Simulation summary

Calculations on the reaction Ge-Se + HCl → Ge-Cl + H-Se of one molecule with one Ge-Se bond in amorphous GeSe (at one 2.41 Å bond picked for a low transition state, with the attacked Ge bonded to 1 Se and 3 Ge, and the leaving Se to 2 Ge at an angle of 113° to the bond, at the transition state) with r2SCAN+rVV10 (remark: a learned potential made the glass; the attacked bond doesn't fully break) yield an attacked-Ge Bader charge of 0.48 e, a Bader charge of the leaving selenium of -0.34 e, a q_Bader(Cl of the molecule) of -0.65 e and a q_Bader(transferred H) of 0.11 e.
With r2SCAN+rVV10, we obtain for the reaction Ge-Se + H2O → Ge-OH + H-Se of one molecule with one Ge-Se bond in GeSe₂ in non-crystalline form (initial state with the molecule next to one representative site: d(Ge–Se) = 2.36 Å, ∠Ge–Se–Ge = 95°, attacked Ge neighbors 4 Se, leaving Se neighbors 2 Ge) (remark: a learned potential made the glass) an attacked-Ge Bader charge of 0.97 e, a Bader charge of the leaving selenium of -0.48 e, a q_Bader(O of the molecule) of -1.25 e and a q_Bader(transferred H) of 0.60 e.